Computed values

| compound | space group | case | method | result |
|---|---|---|---|---|
| LaPd4Pt | Cmmm | - | PBEsol | lowest zone-center optical phonon frequency (negative if imaginary) 35.69 1/cm |
| CdHg2Zn2Se5 | R3m | - | r2SCAN | lowest zone-center optical phonon frequency (negative if imaginary) 17.77 1/cm |
| Ca2H2BrI | P4mm | - | LDA | lowest zone-center optical phonon frequency (negative if imaginary) 76.57 1/cm; average electronic part of the relative permittivity 4.789; zero-frequency electronic refractive index (directional average) 2.188; birefringence (n_e − n_o) 0.002 |
| SrCaAg4S4 | C2/m | - | PET-OMAD-S+D3(BJ) (machine-learned potential) | lowest zone-center optical phonon frequency (negative if imaginary) 46.14 1/cm |
| NiPSe | Pmn2_1 | - | MACE-MPA-0 (machine-learned potential) | lowest zone-center optical phonon frequency (negative if imaginary) 105.2 1/cm |
| BaSn2N2 | R-3m | - | LDA | lowest zone-center optical phonon frequency (negative if imaginary) 72.85 1/cm |
| NaLi2BiBr6 | R3 | - | PET-OMat-S (machine-learned potential) | lowest zone-center optical phonon frequency (negative if imaginary) 44.97 1/cm |
| HfZr4S3Se7 | P3m1 | +3% axial strain along [11-20] at fixed cross-section | rVV10 | lowest zone-center optical phonon frequency (negative if imaginary) 12.28 1/cm |